First-principles data

At the r2SCAN level, Cu at the Σ3 [1-10] symmetric tilt grain boundary with (111) boundary plane in bcc Mo (substituting for Mo, 5.82 solute atoms per nm²) shows a min. Cu-Mo interatomic distance, d_min of 2.37 Å, a q_Bader(Cu solute) of -0.64 e and a solute-induced expansion normal to the boundary (relative to the clean boundary) of -0.32 Å.